{"compound": "HfZrO4", "space_group": "Pc", "system": "Al on Zr's site next to W on Hf's site, polar orthorhombic phase, Hf and Zr in alternate (001) planes, charge -1, spin 1, about C1 symmetry", "method": "PBEsol on HSE06 geometries", "net spin on all the Al atoms [electrons]": 0.01, "net spin on all the Hf atoms [electrons]": 0.05, "net spin on all the O atoms [electrons]": 0.47, "net spin on all the W atoms [electrons]": 1.39, "net spin on all the Zr atoms [electrons]": 0.09}